Simulation summary

crystal	space group	case	functional	remark	result
intermetallic TiVAl<sub>2</sub> (110) surface	#123	9.6 Å thin film	DFT (PBEsol)	-	density of states within about 0.2 eV of the Fermi level 0.801 states/eV per atom
V2GaC	R3m	-	DFT (r2SCAN)	doubtful: it includes the strain energy of another functional's geometry	formation energy -0.60 eV per atom
arsenic triselenide	#12	Ti<sub>As</sub> defect (6-fold site), with 12.5% titanium	r2SCANh	-	calculated gap between filled and empty levels 0.606 eV; net spin moment of the cell 1 μB; largest spin moment on one atom 0.883 μB
intermetallic Pd<sub>4</sub>Cd<sub>3</sub>Ag<sub>2</sub>	#71	-	MACE-MPA-0 (machine-learned potential)	-	bulk modulus 99 GPa
Mg<sub>15</sub>ReP<sub>8</sub>N<sub>24</sub>	#1	-	hybrid DFT (HSE06)	-	calculated widest gap near the Fermi level 2.079 eV; calculated gap between filled and empty levels 2.079 eV; largest spin moment on one atom 1.549 μB
intermetallic YNb<sub>2</sub>Pd<sub>9</sub>	#123	V<sub>Nb</sub><sup>×</sup> defect, 24-atom simulation cell	hybrid DFT (HSE06)	-	density of states within about 0.4 eV of the Fermi level 0.202 states/eV per atom
Ca2CoC	I-42d	Ba substituting for Ca, 1 in 12	DFT (PBEsol)	-	substitution energy 0.50 eV
Pb<sub>8</sub>S<sub>5</sub>Se<sub>3</sub>	#6	-	hybrid DFT (HSE06)	-	calculated widest gap near the Fermi level 0.814 eV; calculated gap between filled and empty levels 0.814 eV
intermetallic Co<sub>3</sub>Pt<sub>4</sub>Ni<sub>2</sub>	-	thin film exposing the (100) face, thickness: approx. 8 Å, indexing: ordered cell, substitution: Cu for outermost Pt	DFT (PBEsol)	-	work function 4.61 eV
cesium palladium telluride Cs<sub>2</sub>PdTe<sub>2</sub>	#71	(010) face, 16.4 Å thin film	DFT (r2SCAN)	-	calculated band gap 0.63 eV
InCrGaF6	C2	-	hybrid DFT (HSE06)	-	lattice constant a 5.654 Å; lattice constant b 9.122 Å; lattice constant c 6.013 Å
YScGa6Al4N12	C2	-	DFT (r2SCAN)	-	electron effective mass 0.27 electron masses
A15 Ta<sub>3</sub>Sn	-	Ge<sub>Sn</sub> defect, 1/8 substitution	DFT (r2SCAN)	-	substitution energy -0.38 eV
zirconium titanium niobium nitride Zr<sub>2</sub>Ti<sub>4</sub>NbN<sub>7</sub>	#166	-	optB88-vdW	doubtful: it includes the strain energy of another functional's geometry	formation energy -1.80 eV per atom
hafnium vanadium oxide Hf<sub>3</sub>VO<sub>8</sub>	#12	H<sub>i</sub><sup>×</sup> defect, 36-atom simulation cell	DFT (PBEsol)	-	density of states within about 0.4 eV of the Fermi level 0.289 states/eV per atom; spin polarisation near the Fermi level 99.68 %; net spin moment of the cell 4 μB; largest spin moment on one atom 1.171 μB
GaB2As2Sb	Imm2	(100) surface, 3.5 Å film	DFT (LDA)	doubtful: it includes the strain energy of another functional's geometry	surface energy 0.75 J/m²
scandium gallium nitride Sc<sub>5</sub>GaN<sub>6</sub>	#12	(010) face, 4.7 Å thin film	HSEsol	-	ionization energy 3.46 eV
Zr3C2	R-3m	-	hybrid DFT (HSE06)	-	density of states within about 0.2 eV of the Fermi level 0.332 states/eV per atom
W<sub>2</sub>TiSiC<sub>4</sub>	#156	-	DFT (PBEsol)	-	volume 12.1 Å³ per atom
PtNiCo2B4	Cm	-	LAK	-	density of states within about 0.4 eV of the Fermi level 0.398 states/eV per atom
intermetallic BaAgZn<sub>2</sub>	#166	N<sub>i</sub><sup>×</sup> defect, 32-atom simulation cell	hybrid DFT (HSE06)	-	density of states within about 0.4 eV of the Fermi level 0.459 states/eV per atom
K2LaO6I	Fm-3m	-	r2SCAN+D3(BJ)	doubtful: it includes the strain energy of another functional's geometry	formation energy -2.02 eV per atom
Cd<sub>3</sub>ZnS<sub>2</sub>Te<sub>2</sub>	#156	Cd<sub>Te</sub><sup>×</sup> defect (next to 4 Cd), 32-atom simulation cell	CAM-B3LYP	-	calculated gap between filled and empty levels 2.364 eV
indium gallium telluride InGa<sub>2</sub>Te<sub>3</sub>	#8	2D sheet, 2-layer slab	PBEsol+D3	-	electron effective mass 0.22 electron masses